DFT results

[AM05] hexagonal Sr2Y2CP2 in P-6m2: density of states within about 0.4 eV of the Fermi energy = 0.284 states/eV per atom